DFT results

a-Si0.58Mg0.27B0.15O1.65
functional: r2SCAN with HSE06's shift
remark: a learned potential made the glass
computed Tauc gap energy E_T: 6.71 eV
index of refraction (n) for 633 nm light: 1.527

a-Te0.76Si0.24
functional: r2SCAN+rVV10
remark: a learned potential made the glass
dens.: 4.775 g/cm^3
E: 16.2 GPa
mean number of nearest neighbours: 2.53
mean bond length: 2.605 Å
formation energy per atom: 0.0467 eV per atom

amorphous Zn77Ge13Si10 oxide
functional: r2SCAN with HSE06's shift
remark: a learned potential made the glass
index of refraction (n) for 633 nm light: 1.916

amorphous P15Se62S23
functional: DFT-r2SCAN
remark: a learned potential made the glass
static relative permittivity: 7.88

a-Mg0.5Si0.5O1.5
functional: r2SCAN with HSE06's shift
remark: a learned potential made the glass
computed Tauc gap energy E_T: 5.84 eV
index of refraction (n) for 633 nm light: 1.576

amorphous Sb36Ge22S31Se11
functional: DFT-r2SCAN
remark: a learned potential made the glass
static relative permittivity: 21.3

a-TiSiOx (Ti:Si = 90:10)
functional: r2SCAN+rVV10
remark: a learned potential made the glass
dens.: 3.742 g/cm^3
E: 121 GPa
average cation coordination: 5.39
mean bond length: 1.906 Å
formation energy per atom: -3.24 eV per atom

a-Si0.71B0.29O1.86
functional: r2SCAN+rVV10
remark: a learned potential made the glass
dens.: 2.101 g/cm^3
E: 53.5 GPa
average cation coordination: 3.70
mean bond length: 1.561 Å
formation energy per atom: -2.86 eV per atom

amorphous silicon boron oxynitride (Si0.54B0.46O1.517N0.169)
functional: r2SCAN with HSE06's shift
remark: a learned potential made the glass
computed Tauc gap energy E_T: 5.82 eV
index of refraction (n) for 633 nm light: 1.501

Fe0.76B0.17C0.07 metallic glass
functional: DFT-r2SCAN
remark: a learned potential made the glass
dens.: 7.310 g/cm^3
mean number of nearest neighbours: 12.0
mean bond length: 2.453 Å
formation energy per atom: 0.0690 eV per atom

a-Se0.49Si0.36Ga0.09As0.06
functional: r2SCAN with HSE06's shift
remark: a learned potential made the glass; this method failed a lab check: Tauc gap, between like materials
computed Tauc gap energy E_T: 1.94 eV

amorphous La50Ta24Hf21Pb5 oxide
functional: DFT-r2SCAN
remark: a learned potential made the glass
static relative permittivity: 23.1

a-Zr0.5Bi0.3Ti0.2O1.85
functional: r2SCAN with HSE06's shift
remark: a learned potential made the glass
computed Tauc gap energy E_T: 3.94 eV
index of refraction (n) for 633 nm light: 2.273

amorphous Pb50Ti44Te6 oxide
functional: r2SCAN with HSE06's shift
remark: a learned potential made the glass
computed Tauc gap energy E_T: 3.36 eV
index of refraction (n) for 633 nm light: 2.370

amorphous Ge50S30Te20
functional: DFT-r2SCAN
remark: a learned potential made the glass
static relative permittivity: 24.6

amorphous Si63N37 at 2.833 g/cm³
functional: r2SCAN+rVV10
remark: a learned potential made the glass
E: 189 GPa
mean number of nearest neighbours: 3.66
mean bond length: 1.976 Å
formation energy per atom: -0.537 eV per atom
hydrostatic pressure P: 2.9 GPa

a-S0.56Sb0.24Ge0.2
functional: a learned potential
dens.: 3.676 g/cm^3
atomic number density: 35.88 atoms/nm³
mean number of nearest neighbours per atom: 2.675

a-Se0.5Te0.45As0.05
functional: r2SCAN with HSE06's shift
remark: a learned potential made the glass
index of refraction (n) for 1550 nm light: 4.090

amorphous Si73Ba15La12 oxide
functional: r2SCAN+rVV10
remark: a learned potential made the glass
dens.: 3.469 g/cm^3
E: 61.6 GPa
average cation coordination: 4.83
mean bond length: 2.042 Å
formation energy per atom: -3.14 eV per atom

a-C0.65B0.3N0.05 (ρ = 2.657 g/cm³)
functional: r2SCAN+rVV10
remark: a learned potential made the glass
E: 374 GPa
mean number of nearest neighbours: 3.56
mean bond length: 1.535 Å
formation energy per atom: 0.361 eV per atom
hydrostatic pressure P: 8.9 GPa

a-SiNH (atomic ratio Si:N:H = 38:27:35, ρ = 2.561 g/cm³)
functional: r2SCAN+rVV10
remark: a learned potential made the glass
E: 144 GPa
mean bond length: 1.851 Å
formation energy per atom: -0.409 eV per atom
hydrostatic pressure P: 8.6 GPa

amorphous silicon lanthanum aluminum yttrium oxynitride (Si0.62La0.17Al0.16Y0.05O0.905N0.603)
functional: r2SCAN with HSE06's shift
remark: a learned potential made the glass
index of refraction (n) for 633 nm light: 1.874

a-Si0.62Mg0.29B0.09O1.67
functional: r2SCAN+rVV10
remark: a learned potential made the glass
dens.: 2.512 g/cm^3
E: 73.6 GPa
average cation coordination: 4.16
mean bond length: 1.749 Å
formation energy per atom: -2.93 eV per atom

amorphous Ti43Ge30Al27 oxide
functional: r2SCAN+rVV10
remark: a learned potential made the glass
dens.: 3.767 g/cm^3
E: 96.3 GPa
average cation coordination: 4.81
mean bond length: 1.853 Å
formation energy per atom: -2.76 eV per atom

amorphous As29Se45.4S25.6
functional: a learned potential
dens.: 3.703 g/cm^3
atomic number density: 33.89 atoms/nm³
mean number of nearest neighbours per atom: 2.29

amorphous Bi70Pb30 oxide
functional: r2SCAN with HSE06's shift
remark: a learned potential made the glass
computed Tauc gap energy E_T: 2.87 eV
index of refraction (n) for 633 nm light: 2.301

amorphous Si40B36Al24 oxynitride with 30% N
functional: r2SCAN+rVV10
remark: a learned potential made the glass
dens.: 2.532 g/cm^3
E: 102 GPa
average cation coordination: 3.67
mean bond length: 1.636 Å
formation energy per atom: -2.23 eV per atom

amorphous Al69Ba31 oxide
functional: r2SCAN with HSE06's shift
remark: a learned potential made the glass
computed Tauc gap energy E_T: 5.53 eV
index of refraction (n) for 633 nm light: 1.697

amorphous Hf90Al5La5 oxide
functional: r2SCAN+rVV10
remark: a learned potential made the glass
dens.: 9.036 g/cm^3
E: 156 GPa
average cation coordination: 6.36
mean bond length: 2.115 Å
formation energy per atom: -3.72 eV per atom

a-Se0.5Sb0.2S0.16Ge0.14
functional: r2SCAN with HSE06's shift
remark: a learned potential made the glass; this method failed a lab check: Tauc gap, between like materials
computed Tauc gap energy E_T: 1.70 eV

a-Ta0.69Nb0.16Zr0.15O2.43
functional: DFT-r2SCAN
remark: a learned potential made the glass
static relative permittivity: 20.4

a-Te0.45Se0.35Ge0.2
functional: DFT-r2SCAN
remark: a learned potential made the glass
static relative permittivity: 17.7